Simulation summary

compound  space group  system  functional  remark  result
alpha-quartz germanium(IV) oxide  -  Hf<sub>Ge</sub>–P<sub>Ge</sub> complex, charge +1, C1 symmetry, local vibrational mode: the 3rd highest of 9, mainly a stretch of O-P  r2SCAN  its lab check passed, but had no case like this  harmonic wavenumber shift Δν for ¹⁸O-for-¹⁶O substitution at one oxygen atom 1.55 Å from the defect's phosphorus -15.2 cm-1
zinc blende indium monophosphide  -  Si<sub>In</sub>–V<sub>P</sub> complex, charge +1, Cs symmetry, local vibrational mode: the 3rd highest of 5, in a phonon gap  r2SCAN  its lab check passed, but had no case like this  Δω<sub>harm</sub> (²⁸Si→³⁰Si at defect Si) -1.7 cm-1
CuAu-I ordered In<sub>0.5</sub>Ga<sub>0.5</sub>As  -  V<sub>As</sub>–H<sub>i</sub> complex, In and Ga in alternate (001) planes (the real alloy is mostly random), charge +2, C2v symmetry, local vibrational mode: the highest of 3, an asymmetric In-H-In stretch  r2SCAN  the structure may be metastable in r2SCAN; rough, as the stretch pulls hard on its neighbours  deuterium isotopic shift Δν in the harmonic approximation (D substituted for the defect H) -275.8 cm-1; harmonic frequency ratio r = ω(H)/ω(D) for deuterium substitution of the defect's hydrogen 1.411
hexagonal lanthanum sesquioxide  -  Si<sub>La</sub>–Zr<sub>La</sub> complex, charge +2, C1 but nearly Cs symmetry, local vibrational mode: the 3rd highest of 4 found about its light atoms, mainly a stretch of O-Si  r2SCAN  its lab check passed, but had no case like this  Δω<sub>harm</sub> (²⁸Si→³⁰Si at defect Si) -4.9 cm-1; harmonic wavenumber shift Δν for ¹⁸O-for-¹⁶O substitution at one oxygen atom 1.67 Å from the defect's silicon -28.3 cm-1
zinc blende Si<sub>0.5</sub>Ge<sub>0.5</sub>  -  C<sub>Si</sub>–V<sub>Si</sub> complex, an ordered alloy, charge -1, Cs symmetry, local vibrational mode: the highest of 3  r2SCAN  the ground state's spin is unsure; a nearby empty level may soften the modes too much; the cell may be too small  harmonic isotope shift ν(¹³C) − ν(¹²C) for substitution of the defect C atom -19.0 cm-1
monoclinic HfO2  P21/c  Si on Hf's site next to a vacancy of Hf, charge -3, C1 symmetry, local vibrational mode: the 3rd highest of 3, mainly a stretch of O-Si  r2SCAN  its lab check passed, but had no case like this; may lie within the host's longitudinal optical band  Δω<sub>harm</sub> (²⁸Si→³⁰Si at defect Si) -6.0 cm-1; harmonic wavenumber shift Δν for ¹⁸O-for-¹⁶O substitution at one oxygen atom 1.66 Å from the defect's silicon -28.7 cm-1
wurtzite GaN  P63mc  Li on Ga's site next to Mn on Ga's site, charge 0, Cs symmetry, local vibrational mode: the 5th highest of 7, in a phonon gap  r2SCAN  its lab check passed, but had no case like this  change in harmonic vibrational wavenumber on substituting ⁶Li for ⁷Li in the defect 9.3 cm-1; harmonic wavenumber shift Δν for ¹⁵N-for-¹⁴N substitution at one nitrogen atom 2.00 Å from the defect's lithium -3.0 cm-1
cubic boron nitride  -  B<sub>i</sub>, charge -1, Cs but nearly C2v symmetry, local vibrational mode: the 3rd highest of 3  r2SCAN  -  harmonic vibrational frequency shift on substituting ¹⁰B for the defect's ¹¹B 39.4 cm-1